DFT-r2SCAN gives hexagonal LiB (space group No. 194) a volumetric mass density of 1.36 g/cm^3, an energy relative to competing phases of 31 meV per atom, a cohesive energy of the solid of 4.09 eV atom⁻¹ and a total density of states (TDOS) at EF of 0.17 per eV per atom.

r2SCAN+rVV10 gives trigonal LiTi3Te6 (space group No. 162) a volumetric mass density of 5.78 g/cm^3, an energy relative to competing phases of 0 meV per atom, a cohesive energy of the solid of 4.03 eV atom⁻¹ and a total density of states (TDOS) at EF of 0.50 per eV per atom.